Calculations on La3FeSn intermetallic [Pm-3m, No. 221] with r²SCAN yield a bulk modulus B of 56 GPa.
Calculations on La2Mg6Sn3 [P-62m] with r²SCAN yield a bulk modulus B of 49 GPa.
Calculations on C24H18CuN8O2 [P-1, No. 2] with r²SCAN+rVV10 yield a bulk modulus B of 17 GPa.
Calculations on BaNiGa2 intermetallic [Cmcm, No. 63] with r²SCAN yield a bulk modulus B of 59 GPa.
Calculations on SbP2O7 [P21/c] with r²SCAN yield a bulk modulus B of 49 GPa.
With r²SCAN, we obtain for hafnium zirconium silicide (HfZr5Si4) [P4/m, No. 83] a bulk modulus B of 140 GPa.
With r²SCAN, we obtain for Mn2Pt9Ag intermetallic [P4/mmm, No. 123] a bulk modulus B of 223 GPa.
With r²SCAN, we obtain for calcium rhodium oxide (Ca2Rh2O7) [Fd-3m, No. 227] a bulk modulus B of 162 GPa.
Calculations on CrB-type strontium monogermanide with r²SCAN yield a bulk modulus B of 42 GPa.
Calculations on magnesium silver antimonide (MgAg2Sb) [P4/mmm, No. 123] with r²SCAN yield a bulk modulus B of 74 GPa.
With r²SCAN, we obtain for AuAsF6 [Ia-3, No. 206] a bulk modulus B of 41 GPa.
Calculations on FePt12Zn3 [P4/mmm] with r²SCAN yield a bulk modulus B of 238 GPa.